First-principles data

Crystal; Method; Remark; Result
SiFI₂ on Ni/Si-terminated NiSi(111); optB88-vdW//rev-vdW-DF2; the same calculation in rev-vdW-DF2 missed its lab check; formation energy relative to HF(g), SiH₄(g), HI(g) and H₂(g) -4.10 eV
CH₃CH₂CHC on Al/Sc-terminated Al₃Sc(111); optB88-vdW//rev-vdW-DF2; the same calculation in rev-vdW-DF2 missed its lab check; formation energy relative to CH₄(g) and H₂(g) 3.12 eV